Computed values

Pd7Cu (Fmmm) / HSE06 / formation enthalpy -0.05 eV per atom
Au2Ag2In (C2/c) / HSEsol / electronic DOS in a window of about ±0.2 eV centered on the Fermi energy 0.268 states/eV per atom
C6H4INO (P21) / rVV10 / G_VRH 5.08 GPa / modulus of elasticity (Hill average) 13.51 GPa / VRH Poisson's ratio 0.328
GaBiO (R-3m) / MVS / electronic DOS in a window of about ±0.2 eV centered on the Fermi energy 0.290 states/eV per atom
CoCu5Pd3 (Imm2) / TASK / electronic DOS in a window of about ±0.2 eV centered on the Fermi energy 0.503 states/eV per atom / spin polarisation near the Fermi level -43.31 % / largest on-site spin moment 2.178 Bohr magnetons
Sc3Pt4Zn2 (C2/m) / PBEsol / formation enthalpy -0.97 eV per atom
MgHg3Se4 (Pc), uniaxial strain ε = +1% along [001] / r²SCAN / volume per atom 28.8 Å3/atom
Ba3ZnSe4 (R-3c), uniaxial strain ε = +0.8% along [0001] / r²SCAN / threshold energy for strong absorption (10 per micrometer) 3.368 eV / power reflection coefficient at 589 nm 18.49 % / index of refraction n for 589 nm light 2.509 / 589 nm extinction coefficient 0.001 / index of refraction n for 193 nm light 2.071 / 193 nm extinction coefficient 2.003